PET-MAD, in a cluster expansion on structures that the potential relaxed and DFT didn't run on Cu5Zn2Sc2S8 (Pm), pair: Cu Zn (remark: or higher) finished: complete disordering temperature (MLIP-based cluster expansion) = 4000 K